DFT results

With DFT-r2SCAN, we obtain for Hf1 Mg1 O6 Sc2 (R3) a mass density of 5.575 g/cm3, a ⟨dNN⟩ of 2.048 Å, a lattice parameter along the a axis of 5.311 Å, a c-axis length of 14.22 Å and an average distance from the Hf site to its 6 nearest neighbors of 2.095 Å.
Calculations on In2 S3 (C2/m) with r2SCAN+D3(BJ) yield a mass density of 4.006 g/cm3, a ⟨dNN⟩ of 2.429 Å, a lattice parameter along the a axis of 14.51 Å, a length of lattice vector b of 3.980 Å, a c-axis length of 9.469 Å and a conventional-cell β of 98.94 °. In the lab, In2 S3 (β, I41/amd) shows a density of 4.61 g/cm³.
With DFT-r2SCAN, we obtain for Cr5 Fe1 Ir2 N2 (I4/mmm) (remark: doubtful) a mass density of 10.33 g/cm3, a ⟨dNN⟩ of 2.098 Å, a lattice parameter along the a axis of 5.486 Å, a c-axis length of 7.778 Å, an average distance between Cr and its 2 nearest neighbours of 1.945 Å and an average distance between Fe and its 2 nearest neighbours of 1.924 Å.
Calculations on As4 Ca3 Cu2 Sn2 (P-3m1) with DFT-r2SCAN yield a mass density of 4.995 g/cm3, a ⟨dNN⟩ of 2.711 Å, a lattice parameter along the a axis of 4.133 Å, a c-axis length of 17.63 Å and an average distance from the Sn site to its 7 nearest neighbors of 3.450 Å.
Calculations on Al1 In3 P2 Sb2 (Cm) with DFT-r2SCAN yield a mass density of 4.908 g/cm3, a ⟨dNN⟩ of 2.564 Å, a lattice parameter along the a axis of 14.39 Å, a length of lattice vector b of 4.308 Å, a c-axis length of 7.508 Å and a conventional-cell β of 100.3 °.
With DFT-r2SCAN, we obtain for As1 Bi1 In2 (I-42d) a mass density of 6.435 g/cm3, a ⟨dNN⟩ of 2.727 Å, a lattice parameter along the a axis of 6.441 Å, a c-axis length of 12.78 Å and an average distance from the In site to its 4 nearest neighbors of 2.786 Å.
With DFT-PBEsol, we obtain for Mn2 Os1 Si1 (Pmmm) (remark: doubtful) a mass density of 11.41 g/cm3, a ⟨dNN⟩ of 2.477 Å, a lattice parameter along the a axis of 2.892 Å, a length of lattice vector b of 4.022 Å, a c-axis length of 4.107 Å and an average distance from the Os site to its 8 nearest neighbors of 2.494 Å.
With DFT-r2SCAN, we obtain for Hf3TiIn (Imm2) a mass density of 10.98 g/cm3, a ⟨dNN⟩ of 2.996 Å, an average distance between Ti and its 12 nearest neighbours of 3.077 Å and an average distance between Hf and its 12 nearest neighbours of 3.110 Å.
Calculations on Zn4S3Te (Pmm2) with r2SCAN+rVV10 yield a mass density of 4.627 g/cm3, a ⟨dNN⟩ of 2.423 Å, a lattice parameter along the a axis of 4.062 Å, a length of lattice vector b of 8.079 Å, a c-axis length of 5.307 Å and an average distance between S and its 4 nearest neighbours of 2.398 Å.
With DFT-r2SCAN, we obtain for Be1 Mg1 P4 Si2 (I-4) a mass density of 2.360 g/cm3, a ⟨dNN⟩ of 2.269 Å, a lattice parameter along the a axis of 5.368 Å, a c-axis length of 10.42 Å and an average distance from the Mg site to its 4 nearest neighbors of 2.469 Å.
Calculations on Al1 Cu1 F4 (I-4) with DFT-PBEsol yield a mass density of 2.230 g/cm3, a ⟨dNN⟩ of 1.753 Å, a lattice parameter along the a axis of 5.048 Å, a c-axis length of 9.731 Å and an average distance from the F site to its 2 nearest neighbors of 1.877 Å.
With DFT-r2SCAN, we obtain for Al7 Lu2 Mg1 (P-4m2) a mass density of 4.730 g/cm3, a ⟨dNN⟩ of 2.668 Å, a lattice parameter along the a axis of 4.125 Å, a c-axis length of 11.62 Å and an average distance from the Lu site to its 16 nearest neighbors of 3.365 Å.
Calculations on TiIrCu (Cmcm) with DFT-PBEsol yield a mass density of 12.24 g/cm3, a ⟨dNN⟩ of 2.597 Å, a lattice parameter along the a axis of 2.973 Å, a length of lattice vector b of 13.12 Å, a c-axis length of 4.225 Å and an average distance from the Ir site to its 10 nearest neighbors of 2.674 Å.
With DFT-r2SCAN, we obtain for Ag2 Al2 Cu1 Pt1 (C2) (remark: doubtful: the cells may differ in a second way, such as a distortion that only some of them made, so their differences needn't come from the stated change) a mass density of 9.496 g/cm3.
With DFT-PBEsol, we obtain for beta-ErH2 (Fm-3m) ((110) in-plane biaxial strain of +2%) a mass density of 7.998 g/cm3, a ⟨dNN⟩ of 2.243 Å, a shortest H–neighbor distance in the first coordination shell of 2.243 Å, a longest H–X distance (X = first-shell neighbor) of 2.261 Å and a lattice strain perpendicular to the (110) planes of -0.867 %. When unstrained ErH2 (fluorite, Fm-3m) is measured, the density is 8.36 g/cm³.
Calculations on KRb2CuO2 (I4/mmm) with DFT-r2SCAN yield a mass density of 3.573 g/cm3, a ⟨dNN⟩ of 2.279 Å, a lattice parameter along the a axis of 5.721 Å, a c-axis length of 8.678 Å and an average distance from the Rb site to its 4 nearest neighbors of 2.887 Å.
With r2SCAN+D3(BJ), we obtain for HfSTe (R-3m) a mass density of 6.997 g/cm3, a ⟨dNN⟩ of 2.655 Å, a lattice parameter along the a axis of 3.798 Å, a c-axis length of 38.55 Å and an average distance from the Hf site to its 3 nearest neighbors of 2.541 Å.
With DFT-r2SCAN, we obtain for Co2 Nb1 Sb2 V1 (P-4m2) a mass density of 8.178 g/cm3, a ⟨dNN⟩ of 2.542 Å, a lattice parameter along the a axis of 4.169 Å, a c-axis length of 5.902 Å and an average distance from the Nb site to its 4 nearest neighbors of 2.517 Å.
With DFT-r2SCAN, we obtain for Ta1 Ti1 W2 (P2/m) a mass density of 15.08 g/cm3, a ⟨dNN⟩ of 2.752 Å, a lattice parameter along the a axis of 2.787 Å, a length of lattice vector b of 4.500 Å, a c-axis length of 5.313 Å and a conventional-cell β of 99.74 °.
With DFT-PBEsol, we obtain for Mg2 S3 Zn1 (P-3m1) a mass density of 3.452 g/cm3, a ⟨dNN⟩ of 2.552 Å, a lattice parameter along the a axis of 3.628 Å, a c-axis length of 8.870 Å and an average distance from the S site to its 6 nearest neighbors of 2.564 Å.
Calculations on CsInSe2 (C2/c) with DFT-r2SCAN yield a mass density of 4.376 g/cm3, a ⟨dNN⟩ of 2.900 Å, a lattice parameter along the a axis of 8.297 Å, a length of lattice vector b of 12.42 Å, a c-axis length of 6.661 Å and a conventional-cell β of 116.3 °.
Calculations on In2Ga3AlP6 (Pmm2) with DFT-r2SCAN yield a mass density of 4.093 g/cm3, a ⟨dNN⟩ of 2.397 Å, a lattice parameter along the a axis of 3.956 Å, a length of lattice vector b of 11.89 Å, a c-axis length of 5.624 Å and an average distance from the P site to its 4 nearest neighbors of 2.430 Å.
Calculations on C15b MgCu4Sn ((001) in-plane biaxial strain of -2%) with DFT-r2SCAN yield a mass density of 7.917 g/cm3, a ⟨dNN⟩ of 2.562 Å, a shortest Mg–neighbor distance in the first coordination shell of 2.851 Å, a longest Mg–X distance (X = first-shell neighbor) of 3.003 Å and a lattice strain perpendicular to the (001) planes of 1.626 %.
Calculations on Se1 Sn3 Te3 Zn1 (Amm2) with DFT-r2SCAN yield a mass density of 5.906 g/cm3, a ⟨dNN⟩ of 2.777 Å, a lattice parameter along the a axis of 4.371 Å, a length of lattice vector b of 11.87 Å, a c-axis length of 9.573 Å and an average distance between Sn and its 2 nearest neighbours of 2.895 Å.